Crystal	Theory	Remark	Em of interstitial N along [1-10] [eV]	Em of interstitial N along [33-2] [eV]
N diffusion along the Σ11 (113)[1-10] symmetric tilt grain boundary in bcc Mo	DFT-PBEsol	the same calculation in r2SCAN missed its lab check	1.30	3.32